{"formula": "monoclinic ordered Mg₀.₅Cd₀.₅Se", "sg": "P2₁/m", "xc": "GW (G0W0@r2SCAN)", "computed VBM–CBM gap [eV]": 2.1}
{"formula": "orthorhombic GaAl₂P₃", "sg": "Imm2", "case": "uniaxially strained by +2% along [100], zero transverse strain", "xc": "HSE06 hybrid DFT", "computed VBM–CBM gap [eV]": 2.2}
{"formula": "LiSr2AsO", "sg": "P4/mmm", "xc": "SG4", "computed VBM–CBM gap [eV]": 0.0}
{"formula": "Be2SSe", "sg": "I-42d", "case": "at 8 GPa", "xc": "TASK", "computed VBM–CBM gap [eV]": 3.8}
{"formula": "orthorhombic PbHg₂ZnTe₄", "sg": "Pmm2", "xc": "GW (G0W0@r2SCAN)", "computed VBM–CBM gap [eV]": 0.9}
{"formula": "SrZrO3", "sg": "R-3c", "xc": "DFT-LDA", "computed VBM–CBM gap [eV]": 3.6}
{"formula": "SiGe7", "sg": "P-4m2", "case": "-1% uniaxial strain along [110]", "xc": "HISS", "computed VBM–CBM gap [eV]": 1.1}
{"formula": "monoclinic SnPbHgO₂Cl₂", "sg": "Cm", "xc": "GGA-PBEsol", "computed VBM–CBM gap [eV]": 1.8}
{"formula": "rhombohedral LiFeSn₂O₆", "sg": "R3", "xc": "HSE06 hybrid DFT", "remark": "not the ground state", "computed VBM–CBM gap [eV]": 3.7}
{"formula": "monoclinic Mg₂La₂CuAgP₄", "sg": "Cm", "xc": "SCAN+rVV10", "computed VBM–CBM gap [eV]": 0.8}
{"formula": "tetragonal NaAg₄Cl₅", "sg": "I4/mmm", "case": "+1.5% strain applied along the [001] axis", "xc": "HSE06 hybrid DFT", "computed VBM–CBM gap [eV]": 2.6}
{"formula": "cubic ScAgCuGa", "sg": "F-43m", "xc": "GGA-PBEsol", "computed VBM–CBM gap [eV]": 0.0}
{"formula": "tetragonal MnCoSi₄", "sg": "P4/mmm", "xc": "GGA-PBEsol", "computed VBM–CBM gap [eV]": 0.0}
{"formula": "monoclinic Ba₄P₂ClBr", "sg": "P2/m", "xc": "WC", "computed VBM–CBM gap [eV]": 1.2}
{"formula": "orthorhombic Fe₃Ga", "sg": "Immm", "case": "-1% strain applied along the [010] axis", "xc": "PBEsol+SOC", "computed VBM–CBM gap [eV]": 0.0}
{"formula": "NaC2S2", "sg": "C2/m", "xc": "DD-RSH-CAM", "computed VBM–CBM gap [eV]": 2.5}